Simulation summary

PdCu₂Sn₄ (C2/m) by DFT-PBEsol → incompressibility 92 GPa
Pt₂Ga₂Sn (P-3m1) by DFT-PBEsol → incompressibility 136 GPa